Calculated properties

* Mg5AsP7 [Cm]: DFT-r2SCAN m$_e$* 0.27 m_0
* AsBr3Zn3 [Pm]: DD-RSH-CAM theoretical electronic band gap 2.93 eV
* Fe6AlGaSi4 [I4/mmm], +1.5% uniaxial strain along [001]: HSEsol average DOS within approximately ±0.4 eV of the Fermi level 0.187 states/eV per atom, energy difference ΔE with respect to the unstrained lattice 3.015 meV atom⁻¹, uniaxial stress (+ tensile, − compressive) 6.205 GPa
* ScRhPt2 [P4/mmm], uniaxial [100] strain of +1%: HISS V/N 15.2 A^3/atom
* TiNbVW [F-43m], -0.75% biaxial strain in the (001) plane: DFT-HSE06 V/N 15.7 A^3/atom
* trigonal CsYBiH [P3m1], same cell size and shape as CsInBiH: SG4 lowest zone-centre optic mode frequency (negative when imaginary) 54.45 cm⁻¹
* tetragonal MgInBr$_2$Cl [P4/mmm]: DFT-PBEsol hole effective mass m$_h$* harmonically averaged over directions 0.512 m_0, Hill-averaged shear modulus G$_H$ 17.70 GPa, Young's modulus (Voigt–Reuss–Hill average) 45.10 GPa, elastic constant C$_{11}$ 58.97 GPa, elastic constant C$_{12}$ 17.15 GPa
* monoclinic NaLiCdO$_2$ [C2/m], ε$_{biax}$ = +2.25% in the (001) plane, all other strains zero: MACE-MPA-0 (machine-learned potential) (remark: without LO-TO splitting) ω$_{max}$(Γ) 505 cm⁻¹
* tetragonal Ag$_2$CdGeS$_4$ [I$\bar{4}$2m], +2% axial strain in the [100] direction: PBEsol+D3(BJ) energy difference ΔE with respect to the unstrained lattice 0.592 meV atom⁻¹, uniaxial stress (+ tensile, − compressive) 0.428 GPa
* orthorhombic HfTaV [Imma]: r²SCAN+SOC formation energy 0.07 eV/atom
* rhombohedral ordered Cd$_{0.4}$Zn$_{0.6}$S$_{0.2}$Se$_{0.8}$ [R3m], -1.5% (11$\bar{2}$0) biaxial strain: DFT-PBEsol (remark: without LO-TO splitting) ω$_{max}$(Γ) 323 cm⁻¹
* Cd4PbS5 [R3m], on the lattice of Cd4HgS5: TASK theoretical smallest direct gap 2.776 eV